r2SCAN+rVV10, against HSE06's band edges predicts that a silver-for-magnesium substitution in MgBeSn$_{2}$As$_{4}$ [I$\bar{4}$, tetragonal] has a defect acceptor level above the valence band edge of 0.40 eV and a distance of the deepest charge transition level from the closer band edge of 0.40 eV.
a hydrogen-like model (on r2SCAN's band mass) gives a lithium-for-cadmium substitution in β-CdP$_{2}$ (remark: a hydrogen-like estimate) a defect acceptor level above the valence band edge of 0.10 eV and a distance of the deepest charge transition level from the closer band edge of 0.10 eV.